Simulation summary

InAl3As4 [P-43m], Ti on Al's site, an ordered alloy | r2SCAN (remark: the spin is unsure) | unpaired-electron count n_unp at a net charge of +1 0.0 | unpaired-electron count n_unp at a net charge of 0 1 | unpaired-electron count n_unp at a net charge of -1 2 | μ_Ti in the PAW sphere at defect charge state q = 0 0.92 μ_B | μ_Ti in the PAW sphere at defect charge state q = -1 1.51 μ_B
a-HfO2 (6.7 OH/nm²), Br atom (bonded to Si; accepting an H bond from O; one of 3 alike) of intact adsorbed SiBr4, coverage 0.84 × 10¹⁴ cm⁻² | r2SCAN ΔSCF on r2SCAN+rVV10 geometries (remark: its lab check passed, but had no case like this; one small patch, and a learned potential made the glass; at best metastable, as a reacted form is lower) | E_B(Br 3d5/2) (adsorbate-free surface E_vac = 0, calibrated to one experimental line) 73.01 eV
free-standing (-111) slab of monoclinic (P21/c) ZrO2 with 6 cation layers, 1 substitutional Sr (Zr site, second cation layer) and 1 V_O per 44 Å² supercell, clean slab | one-shot HSE06 on r2SCAN+rVV10 orbitals and geometries (remark: not checked against measurements; includes a move of the O vacancy to the surface; the k-mesh can miss a band edge) | EA (surface nearest the dopants) 2.00 eV
oxygen-vacancy–hydrogen complex near the interface of SiO2-capped polar GaN, amorphous SiO2 on GaN(0001) (Ga face), interface no. 1, 1.2 Å from the interface into the SiO2 | HISS (remark: one site in one model; not checked against measurements) | binding energy E_b referenced to an isolated H atom, positive for a bound state, with the defect charge unchanged at 0 2.53 eV
In-Ga-Zn oxide (amorphous, 1:4:1 metal atomic ratio), In atom (neighbours O at 2.03, 2.15, 2.16, 2.18, 2.32 and 2.34 Å; nearest metal Ga at 2.97 Å; 2.87 Å from the defect) at interstitial H (charge +1; as a hydroxyl; nearest metals Ga at 2.2 Å, Zn at 2.4 Å, Ga at 2.7 Å, In at 2.8 Å and In at 2.9 Å) | HSE06 on r2SCAN geometries (remark: such values missed their lab check, which had only other elements; a learned potential made the glass) | ¹¹⁵In NQCC (C_Q) -236 MHz | asymmetry η_Q of the quadrupole coupling tensor 0.29
orthorhombic Ni2Si [Pnma], W_{i} migration, cell setting with b < a < c | RPBE on r2SCAN geometries (remark: not checked against measurements; the whole cell distorts, so it may depend on the cell's size) | migration energy along [010] 1.77 eV | 3D migration barrier 2.16 eV | transition-state solution energy of W, highest saddle, vs. elemental bulk W 5.65 eV
reaction Si3H8* → SiH3SiH2* + SiH3* on Si-terminated tetragonal MoSi2(112) precovered with 3.6 (Cp) per nm², surface cell area 1.65 nm² | r2SCAN+rVV10//rev-vdW-DF2 (remark: the same calculation in rev-vdW-DF2 missed its lab check on clean surfaces' barriers; the barrier may be too high, as the path starts above the reactants' lowest state; the layer rearranges into a higher form than its reference, and a lower one may exist; the search may have missed a lower arrangement of the layer) | activation energy (E_a) relative to the adsorbed reactant state 1.71 eV | E_a,app (from the gas-phase reactant) 1.28 eV
[Au(NO3)2(H2O)2]+ in aqueous media, square planar, singlet, ligand bound by 2 O; ligand, in any protonation state: nitrate | ωB97M-V/SMD//B3LYP-D4 with no outer waters | energy of the highest occupied molecular orbital -11.366 eV | orbital energy of the possibly diffuse LUMO -2.603 eV | continuum solvation energy -409.5 kJ mol⁻¹ | μ about the COM 17.42 D
an extra Sn atom in amorphous SiBCN with 8% H, charge 0, mean over cells' lowest sites | HSE06 on r2SCAN geometries (remark: not checked against measurements; the glass is a bond-switching model; the guest binds to a flaw of the glass in some cells; the glass settled further in some cells) | dissolution energy with respect to a free Sn atom -2.76 eV
clean Ir(111), ordered monolayer of the carboxylic acid C5H10O2 (R-COOH → RCOO* + ½ H2, R = butyl), surface density 5.24 molecules per nm², 1 in each cell | BEEF-vdW on rev-vdW-DF2 geometries (remark: not checked against measurements) | work function of the surface without the monolayer 5.72 eV
In-Ga-Zn oxide (amorphous, 2:1:3 metal atomic ratio), O atom (bonded to 2 In and 2 Zn; 3.31 Å from the defect) at an O vacancy with one H 3.6 Å away (charge -1; as H on metal; the missing O was bonded to 1 In, 2 Ga and 1 Zn; the metals nearest to the vacant site are Ga at 1.3 Å, In at 1.7 Å, Zn at 2.7 Å, Ga at 3.1 Å and Zn at 3.3 Å) | LAK on r2SCAN geometries (remark: such values missed their lab check; a learned potential made the glass; metals trap two of the electrons, and in HSE06 such forms are almost never as stable as charge +1; the sign means little, as η is near 1) | ¹⁷O quadrupole coupling constant (C_Q) -2.31 MHz
clean Mo(110), band of the bend of CH bonded to two C and Mo (mixed with the C-C stretch of CH bonded to two C and Mo; bend of CH bonded to two C and two Mo; the highest in wavenumber of 3 such; one mode per cell) at the reacting site after the step C5H5* → C5H4* + H* (earlier: Cp is adsorbed alone), cell area 1.1 nm² | rev-vdW-DF2 (remark: not checked against measurements; the product may have lower forms) | integrated IR absorption intensity per cell, polarised along the surface normal 0.6 km/mol